## RbRhTe2 (R3m)
DFT-PBEsol results
remark: doubtful: two programs disagree under PBEsol
formation energy per atom: -0.6 eV per atom

## Mo-Ir compound Mo3Ir (P2/m, #10)
AM05 results
remark: doubtful: it includes the strain energy of another functional's geometry
formation energy per atom: 0.0 eV per atom